DFT results

When InGaAlP3 (space group P3m1) (-2.25% uniaxial strain along [1-100], other dimensions held) is calculated with GGA-PBE, the energy difference ΔE with respect to the unstrained lattice is 5.001 meV/atom and the longitudinal stress in uniaxial tension (+) or compression (−) is -3.116 GPa.
We ran GGA-PBEsol on L12 PtFe3 (space group #221) and found that its net magnetization is 2.02 μ_B/atom. Experimentally, it has a saturation moment per atom of 2.2 μB (Cu3Au (L1_2) type, ordered, extrapolated to 0 K, magnetization).
We ran GGA-PBE on a sheet of CoPd5Br2 and found that its net magnetization is 0.53 μ_B/atom.
We ran PBE+D3(BJ) on Sn3S5Se (space group #156) and found that its volume per atom is 23.0 Å^3/atom.
When SiS2-type beryllium chloride is calculated with r²SCAN+rVV10, the hole conductivity effective mass (directional harmonic mean) is 2.788 m₀.
When matlockite-type bismuth oxyiodide is calculated with RPBE+D3, the bulk modulus K is 31 GPa.
We ran LDA on CoNi (space group #194) (remark: doubtful: it includes the strain energy of another functional's geometry) and found that its E_f is 0.03 eV atom⁻¹.
When boron subphosphide (B6P) (space group #166) (+1% uniaxial strain along [0001]) is calculated with GGA-PBE, the lowest ω_opt(Γ) (< 0 if imaginary) is 328.4 cm^-1, the mean electronic dielectric constant ε∞ is 7.542, the directionally averaged long-wavelength refractive index is 2.746 and the optical anisotropy Δn (ne − no) is 0.005. As measured, unstrained B6P (R-3m) has a refractive index of 2.8 (at 589 nm, in the basal plane, 300 K).